Formula & Symmetry & Case & Method & Result \\
\hline
KLuO2 & R-3m & (11-20) surface, 10.1 Å film & GAM & valence band maximum below the vacuum level 3.64 eV \\
MgTe2 & Pnnm & (010) surface, 7.0 Å film & PET-OMAD-S (machine-learned potential) & specific surface energy 0.27 J/m^2 \\